Calculated properties

[Ge(C₂O₄)(OH)₂(H₂O)₂](aq), octahedral, singlet, ligand bound by 2 carboxyl O; ligand, in any protonation state: oxalate | ωB97M-V/SMD//B3LYP-D4 with no outer waters | lowest Wiberg bond order from Ge to the ligand's carboxyl O 0.49 | highest Wiberg bond order from Ge to the ligand's carboxyl O 0.50 | lowest Wiberg bond order from Ge to hydroxide 0.71 | highest Wiberg bond order from Ge to hydroxide 0.72 | lowest Wiberg bond order from Ge to water 0.34 | highest Wiberg bond order from Ge to water 0.37